First-principles data

When PtRe3 (Pm-3m) is calculated with DFT-PBEsol, the volume is 14.5 Å³ per atom.